CrFeLaP₂ (space group No. 119), vanadium on the chromium site, 1 in 5 / DFT-HSE06 / density of states N(E) averaged over approximately EF ± 0.4 eV 0.301 states/eV per atom / degree of spin polarisation around EF -5.00 % / net spin magnetic moment per cell 18.92 μB / maximum local spin moment 2.160 μB
CCrMn₂ (space group No. 63), (110) surface plane, 10.1 Å film / DFT-PBEsol (remark: doubtful) / computed band gap 0.0 eV